First-principles data

Q: What does a mean-field microkinetic model on r2SCAN+rVV10//rev-vdW-DF2 (worse than guessing on published processes) give for thermal ALD of molybdenum films on Mo(110) from Mo(PF₃)₆, with CH₃OH as the second reactant (doses: 10 Pa for 2 s then 100 Pa for 10 s, with 5 s purges) (remark: this model missed its lab check; saturation is unsure, as dense layers rebuild the surface; no growth of Mo, with solid C favoured; that may be false, as this functional puts deposition too far uphill)?
A: The net Mo loading per cycle at T = 100 °C is 0.00 atoms/nm², the net Mo loading per cycle at T = 200 °C is 0.00 atoms/nm², the net Mo loading per cycle at T = 300 °C is 0.00 atoms/nm² and the net Mo loading per cycle at T = 400 °C is 0.00 atoms/nm².

Q: What does a mean-field microkinetic model on rev-vdW-DF2 (worse than guessing on published processes) give for thermal ALD of MoSi₂ on the Si-terminated (112) face of MoSi₂ in its tetragonal structure (Mo(C₆H₆)₂ pulse, then SiHCl₃ pulse, then H₂ pulse) (doses: 10 Pa for 2 s then 100 Pa for 10 s then 100 Pa for 10 s, with 5 s purges) (remark: this model missed its lab check; the model has no sink for the precursor's carbon, so any that stays limits growth; some by-products' volatility is assumed; self-limited growth, with solid C favoured)?
A: The net Mo loading per cycle at T = 400 °C is 0.27 atoms/nm² and the net Si loading per cycle at T = 400 °C is 0.53 atoms/nm².

Task: estimate the a mean-field microkinetic model on r2SCAN+rVV10//rev-vdW-DF2 (worse than guessing on published processes) result for thermal atomic layer deposition of Mo₃Si from MoF₆ followed by SiH₃N(CH₃)₂ on the Si-terminated Mo₃Si(110) surface (doses: 10 Pa for 2 s then 100 Pa for 10 s, with 5 s purges) (remark: this model missed its lab check; some by-products' volatility is assumed; saturation is unsure, as dense layers rebuild the surface; self-limited growth, off the film's composition, with solid C favoured; the amount may depend on the film's assumed reach).
Answer: net Mo loading per cycle at T = 300 °C 13 atoms/nm², net Si loading per cycle at T = 300 °C 26 atoms/nm², net Mo loading per cycle at T = 400 °C 16 atoms/nm² and net Si loading per cycle at T = 400 °C 31 atoms/nm²